Within r2SCAN+rVV10, a (013)-oriented surface of Sb$_3$AsS$_6$ [Pmc2$_1$] is found to have a surface energy of 0.28 J/m2.
A (211)-oriented surface of Ag$_2$BaSiS$_4$ [I$\bar{4}$2m] was studied in r²SCAN, where its surface energy equals 0.50 J/m2.
Within r2SCAN+rVV10, the (12-1) surface of P4S4 [P21/c] is found to have a surface energy of 0.17 J/m2.
Within PBEsol, a (111)-oriented surface of Nb$_5$Si$_3$ (pentaniobium trisilicide) [I4/mcm] is found to have a surface energy of 2.82 J/m2.
The (11-22) surface of TiS [P-6m2] was studied in r²SCAN, where its surface energy equals 1.62 J/m2.
Within r²SCAN, a (001)-oriented surface of Zn$_{16}$Si$_{16}$CSb$_{31}$ [C2] is found to have a surface energy of 0.67 J/m2.
A (201)-oriented surface of KGe$_3$Te$_4$ [Cmmm] was studied in r2SCAN+rVV10 (remark: perhaps lowered by a distortion), where its surface energy equals 0.19 J/m2.
The (111) surface of Ca2NbO4 [Pbam] was studied in r²SCAN, where its surface energy equals 0.97 J/m2.
A (310)-oriented surface of skutterudite rhodium triantimonide was studied in r2SCAN+rVV10, where its surface energy equals 1.25 J/m2.
Within r2SCAN+rVV10, a (011)-oriented surface of SnAlCuS$_4$ [Imma] is found to have a surface energy of 0.70 J/m2.
A (201)-oriented surface of Ir$_5$Sc$_3$Si$_2$ [P4/mbm] was studied in r²SCAN, where its surface energy equals 2.00 J/m2.
Within r2SCAN+rVV10, a (010)-oriented surface of CuC$_6$O$_4$N$_6$H$_4$ [P2$_1$/c] is found to have a surface energy of 0.20 J/m2.
A (0001)-oriented surface of Bi$_2$BaO$_6$ [P$\bar{3}$1m] was studied in r²SCAN, where its surface energy equals 0.68 J/m2.
Within r²SCAN, a (105)-oriented surface of TiHf$_3$O$_8$ [I$\bar{4}$2m] is found to have a surface energy of 1.50 J/m2.
A (010)-oriented surface of SnAg$_2$Te$_3$ [Cc] was studied in r²SCAN, where its surface energy equals 0.30 J/m2.
A (10$\bar{1}$4)-oriented surface of BiNaSe$_2$ [R$\bar{3}$m] was studied in r²SCAN, where its surface energy equals 0.27 J/m2.
Within r2SCAN+rVV10, the (011) surface of HfSnO3 [Amm2] (remark: may be polar) is found to have a surface energy of 2.12 J/m2.
A (211)-oriented surface of Bi$_4$Ba$_3$O$_{12}$ [Im$\bar{3}$m] was studied in r2SCAN+rVV10, where its surface energy equals 0.99 J/m2.
Within r²SCAN, a ($\bar{1}$21)-oriented surface of Rh$_7$Ba$_8$SbF$_{40}$ [P$\bar{1}$] is found to have a surface energy of 0.48 J/m2.
Within r²SCAN, the (101) surface of LaV3O9 [P21/m] is found to have a surface energy of 0.53 J/m2.
A (0001)-oriented surface of IrTc [P$\bar{6}$m2] was studied in r²SCAN, where its surface energy equals 2.84 J/m2.
A (023)-oriented surface of Ga$_2$SrTe$_2$Se$_2$ [Cccm] was studied in r2SCAN+rVV10 (remark: may be polar), where its surface energy equals 0.47 J/m2.
Within r2SCAN+rVV10, a (103)-oriented surface of SnZnCuAgTe$_4$ [I$\bar{4}$] is found to have a surface energy of 0.51 J/m2.
A (12$\bar{3}$2)-oriented surface of InGd$_3$O$_6$ [R$\bar{3}$] was studied in r²SCAN, where its surface energy equals 1.34 J/m2.